Computed values

## amorphous form of InGaZnO₄, In atom (with a share of the trapped electrons; neighbours O at 2.08, 2.17 and 2.26 Å; nearest metal Ga at 2.64 Å; 1.57 Å from the defect) at an O vacancy holding one H (charge -1; as H on metal; the missing O was bonded to 1 In, 1 Ga and 1 Zn; nearest metals In at 1.6 Å, Ga at 1.7 Å, Zn at 2.5 Å, Zn at 2.7 Å and Ga at 3.7 Å)
LAK on r²SCAN geometries results
remark: such values missed their lab check, which had only other elements; a learned potential made the glass; metals trap two of the electrons, and in HSE06 such forms are almost never as stable as charge +1
¹¹⁵In C_Q: 364 MHz
asymmetry parameter η of the electric field gradient tensor: 0.77